DFT results

ordered Sn0.25Ge0.75 (P-4m2) / MACE-MPA-0 (machine-learned potential) / ΔE_mix vs. Fd-3m Ge and Fd-3m Sn: 40.24 meV/atom
ordered Sn0.75Ge0.25 (P-4m2) / GFN1-xTB (tight binding) / ΔE_mix vs. Fd-3m Ge and Fd-3m Sn: -182.1 meV/atom
SnGe (F-43m) / GFN1-xTB (tight binding) / ΔE_mix vs. Fd-3m Ge and Fd-3m Sn: -189.8 meV/atom